the gas-phase ligand exchange NiCp(NO) + Al(CH3)3 → Ni(CH3)(NO) + Al(CH3)2Cp was studied in ωB97M-V//ωB97X-D3(BJ) (remark: not checked against measurements; spin-contaminated), where its reaction enthalpy at 298 K equals 135.4 kJ/mol, its Gibbs energy of reaction at 100 °C and 1 bar equals 123.5 kJ/mol, its Gibbs energy of reaction at 200 °C and 1 bar equals 120.5 kJ/mol, its Gibbs energy of reaction at 300 °C and 1 bar equals 117.4 kJ/mol and its Gibbs energy of reaction at 400 °C and 1 bar equals 114.3 kJ/mol.